Computed values

With HSE06 on r2SCAN geometries, we obtain for a Ga atom (bonded to 5 O; 3.64 Å from the defect) at an O vacancy (charge 0; the missing O was bonded to 1 In and 2 Ga; nearest metals Ga at 1.5 Å, In at 1.9 Å, Ga at 2.2 Å, Ga at 3.4 Å and Ga at 3.5 Å) in amorphous In-Ga-Zn-O (In:Ga:Zn = 3:2:1) (remark: such values missed their lab check; a learned potential made the glass) a ⁷¹Ga NMR quadrupolar coupling parameter C_Q of 12.7 MHz.
With r²SCAN, we obtain for a Ga atom (bonded to 4 O; 3.87 Å from the defect) at an O vacancy (charge 0; the missing O was bonded to 3 In and 1 Ga; nearest metals Ga at 1.8 Å, In at 2.0 Å, In at 2.0 Å, In at 2.8 Å and In at 3.6 Å) in a-In-Ga-O (cation ratio In:Ga = 1:2) (remark: such values missed their lab check; a learned potential made the glass) a ⁷¹Ga NMR quadrupolar coupling parameter C_Q of -14.8 MHz and an EFG asymmetry parameter η of 0.88.
With LAK on r2SCAN geometries, we obtain for a Ga atom (bonded to 4 O; 3.60 Å from the defect) at an O vacancy (charge +2; the missing O was bonded to 1 Ga and 2 Zn; nearest metals Zn at 2.1 Å, Ga at 2.1 Å, Zn at 2.9 Å, In at 2.9 Å and Ga at 3.1 Å) in amorphous InGaZnO4 (cooled at 3 K/ps) (remark: such values missed their lab check; a learned potential made the glass; includes a lasting rearrangement of the glass) a ⁷¹Ga NMR quadrupolar coupling parameter C_Q of -20.6 MHz.
Calculations on a Ga atom (bonded to 4 O; 3.73 Å from the defect) at an O vacancy (charge 0; the missing O was bonded to 2 In and 2 Zn; nearest metals In at 1.6 Å, Zn at 1.8 Å, In at 2.3 Å, Zn at 2.5 Å and Zn at 3.4 Å) in amorphous In-Ga-Zn-O (In:Ga:Zn = 2:1:3) with LAK on r2SCAN geometries (remark: such values missed their lab check; a learned potential made the glass) yield a ⁷¹Ga NMR quadrupolar coupling parameter C_Q of -8.7 MHz.
Calculations on a Ga atom (bonded to 5 O; 2.39 Å from the defect) at interstitial H (charge +1; as a hydroxyl; nearest metals Zn at 2.4 Å, Ga at 2.4 Å, Zn at 2.6 Å, In at 2.7 Å and Ga at 2.8 Å) in amorphous In-Ga-Zn-O (In:Ga:Zn = 1:1:4) with LAK on r2SCAN geometries (remark: such values missed their lab check; a learned potential made the glass; includes a lasting rearrangement of the glass) yield a ⁷¹Ga NMR quadrupolar coupling parameter C_Q of 9.0 MHz.
With r²SCAN, we obtain for a Ga atom (bonded to 4 O; 3.17 Å from the defect) at interstitial H (charge -1; as H on metal; nearest metals In at 2.0 Å, In at 2.0 Å, Zn at 2.6 Å, Zn at 3.0 Å and Ga at 3.2 Å) in amorphous In-Ga-Zn-O (In:Ga:Zn = 5:1:3) (remark: such values missed their lab check; a learned potential made the glass; usually not the lowest form at this charge) a ⁷¹Ga NMR quadrupolar coupling parameter C_Q of 22.9 MHz and an EFG asymmetry parameter η of 0.53.
Calculations on a Ga atom (bonded to 5 O; 2.42 Å from the defect) at interstitial H (charge +1; as a hydroxyl; nearest metals Ga at 2.4 Å, Zn at 2.5 Å, In at 2.6 Å, In at 2.8 Å and Zn at 3.4 Å) in amorphous In-Ga-Zn-O (In:Ga:Zn = 1:4:1) with r²SCAN (remark: such values missed their lab check; a learned potential made the glass) yield a ⁷¹Ga NMR quadrupolar coupling parameter C_Q of 17.8 MHz and an EFG asymmetry parameter η of 0.62.
Calculations on a Ga atom (bonded to 4 O at 1.81 to 1.90 Å) (the lower in coupling of 2 such) in a-Ga-Zn-O (cation ratio Ga:Zn = 5:1) (defect-free, quenched sample 7) with r²SCAN (remark: such values missed their lab check; a learned potential made the glass) yield a ⁷¹Ga NMR quadrupolar coupling parameter C_Q of -17.1 MHz and an EFG asymmetry parameter η of 0.85.